First-principles data

With DFT-PBEsol, we obtain for substitutional Ag on the Mg site (Ag_{Mg}) (site 2 of 3) in ordered Mg₀.₅Zn₀.₅O in P3m1 (substitution level 1/9) a M_tot per cell of 1 μB and a max. atomic spin moment m_s of 0.317 μB. With DFT-HSE06, we obtain for a neutral In-on-Mg antisite in MgIn2GeO6 in R3 (40-atom cell, from the pure elements) (remark: doubtful: it includes the strain energy of another functional's geometry) an E_form of 4.54 eV. Calculations on the (100) surface of TiRuO3 in P21/m (10.4 Å film) with DFT-HSE06 yield a calculated minimum vertical band gap of 0.289 eV. With TM, we obtain for Hg substituting for Cu in CaCu2O4 in Pmna (1 in 8) (remark: doubtful: it includes the strain energy of another functional's geometry) a substitution energy of 1.67 eV. With rSCAN, we obtain for MgHfRhGa intermetallic in F4̄3m a real part of the complex refractive index at 193 nm of 1.411 and an extinction coefficient k at 193 nm of 2.328. Calculations on a (100) slab of BaLaBi intermetallic in I4/mmm (4.9 Å thick) with DFT-r2SCAN yield a work function φ of 2.53 eV. With HISS, we obtain for HfSn2S6 in P-31m a calculated minimum vertical band gap of 2.231 eV. Calculations on a (001) slab of scheelite-type EuMoO₄ (11.5 Å thick) with DFT-PBEsol yield a calculated energy gap of 0.00 eV. With DFT-HSE06, we obtain for Fe substituting for Mn in NaMnO4 in P21/c (1 in 4) a substitution energy of 2.34 eV. With revTPSS, we obtain for L12 TaIr3 in Pm-3m an electronic density of states near the Fermi level (within about 0.4 eV) of 0.385 states/eV per atom. With DFT-HSE06, we obtain for the (001) surface of Ta3Nb8 in C2/m (18.6 Å film) a work function φ of 3.75 eV. With DFT-PBEsol, we obtain for neutral antisite Ti on the Mn sublattice (Ti_{Mn}) in titanium manganese ruthenium silicide (TiMnRuSi) in F4̄3m (32-site supercell, all Δμ = 0 relative to the elemental phases) an E_form of 0.40 eV. With r2SCAN+D3(BJ)+SOC, we obtain for substitutional Te on the Sb site (Te_{Sb}) (site 5 of 5) in In₇P₂Sb₅ in P1 (substitution level 1/10) a calculated energy separation between the highest filled and lowest empty states of 0.000 eV. With DFT-r2SCAN, we obtain for HfSn2GeO8 in Immm an onset energy of strong light absorption (abs. coeff. 10/μm) of 4.633 eV, a R(589 nm) of 12.12 %, a real part of the complex refractive index at 589 nm of 2.068, an extinction coefficient k at 589 nm of 0.000, a real part of the complex refractive index at 193 nm of 2.417 and an extinction coefficient k at 193 nm of 0.463. Calculations on WAu9Sn2 in R3 (far pair) with HISS (remark: doubtful: it includes the strain energy of another functional's geometry) yield a defect–defect interaction energy (negative if attractive) of -0.633 eV. Calculations on O substituting for C (next to 3 Ta and 3 Zr) in Zr2Ta2WC5 in C2/m (1 in 15) with DFT-HSE06 yield a substitution energy of -3.02 eV. With DFT-PBEsol, we obtain for a neutral vacant Mo site (Va_{Mo}) in W₂MoCo₃ intermetallic in Pmm2 (36-site supercell, all Δμ = 0 relative to the elemental phases) an E_form of 2.15 eV. Calculations on La₃P₂S in P3̄m1 with r2SCAN+SOC yield an electronic density of states near the Fermi level (within about 0.2 eV) of 0.299 states/eV per atom. With DFT-HSE06, we obtain for strontium ruthenium carbide (Sr₃RuC₄) in C2/m an electronic density of states near the Fermi level (within about 0.2 eV) of 0.086 states/eV per atom. Calculations on Sc₄Pt₂Zn intermetallic in R3̄m with DFT-r2SCAN yield an electronic density of states near the Fermi level (within about 0.4 eV) of 0.639 states/eV per atom. With r2SCAN+D3(BJ)-ATM, we obtain for a (110) slab of LaTeO₄F in C2/m (11.8 Å thick) a surface energy per unit area of 0.61 J/m2. With DFT-PBEsol, we obtain for Al substituting for Sn in SnGe6Se3Te4 in Cm (1 in 4) a length of lattice vector a of 7.270 Å, a unit-cell edge length b of 4.091 Å, a c-axis lattice parameter of 23.41 Å, a doped-site bond distance d_avg, averaged over the 6 nearest neighbours of 2.828 Å and a relative variation of the volume per atom of -1.101 %. With r2SCAN+rVV10, we obtain for Mg₂MnI₄Br₂ in C2/m a calculated energy gap of 2.50 eV. Calculations on a (010) slab of YSbS₃ in P2₁/m (12.2 Å thick) with HISS (remark: doubtful: it includes the strain energy of another functional's geometry) yield a surface energy per unit area of 0.47 J/m2. Calculations on ordered NaGa₀.₅Al₀.₅O₂ in I4̄ with CAM-B3LYP yield a calculated energy gap of 8.41 eV. With DFT-HSE06, we obtain for a neutral vacant Te site (Va_{Te}) (site 2 of 3) in ordered W₀.₅Mo₀.₅S₁.₂₅Te₀.₇₅ in Pm (24-atom simulation cell) a calculated widest band gap in the vicinity of the Fermi level of 0.329 eV and a calculated energy separation between the highest filled and lowest empty states of 0.329 eV. Calculations on neutral antisite Pt on the Ge sublattice (Pt_{Ge}) in platinum germanide (Pt₇Ge) in Fm3̄m (32-site supercell, μ_Ge at the Ge-rich limit) with MS1 (remark: doubtful: it includes the strain energy of another functional's geometry) yield an E_form of 2.05 eV. Calculations on substitutional Sn on the Ga site (Sn_{Ga}) (site 1 of 2) in gallium aluminum nitride (Ga₂AlN₃) in P31m (substitution level 1/12) with LAK (remark: doubtful: it includes the strain energy of another functional's geometry) yield a substitution energy of 4.06 eV. With r2SCAN+rVV10, we obtain for SnSTe in Imma an electronic density of states near the Fermi level (within about 0.4 eV) of 0.205 states/eV per atom. With DFT-r2SCAN, we obtain for a neutral Te vacancy in Na2TiTeO6 in R3 (40-atom cell) a mean radial shift ⟨Δr⟩ of the defect's first neighbours (negative if inward) of 0.185 Å and a maximum displacement of a host atom from its unrelaxed position of 0.318 Å. With DFT-HSE06, we obtain for substitutional S on the Se site (S_{Se}) in Zn₂OSe in I4̄2d (substitution level 1/8) a calculated widest band gap in the vicinity of the Fermi level of 1.919 eV and a calculated energy separation between the highest filled and lowest empty states of 1.919 eV. Calculations on substitutional Mg on the Pd site (Mg_{Pd}) in CsCl-type PdAl (substitution level 1/16) with DFT-PBEsol yield an electronic density of states near the Fermi level (within about 0.4 eV) of 0.322 states/eV per atom.